| crystal | space group | system | functional | computed band gap [eV] | measured |
|---|---|---|---|---|---|
| Tl4Ta2S11 | P-1 | structure relaxed with r2SCAN+rVV10 | DD-RSH-CAM with spin-orbit coupling | 2.37 | - |
| TlGaTe2 | I4/mcm | - | HSEsol | 0.76 | band gap 1.2 eV (indirect) |
| LiCrGe2O6 | P21/c | - | r²SCAN+D3 | 3.11 | - |
| CaGa2O4 | Pna2_1 | - | HSEsol | 4.90 | - |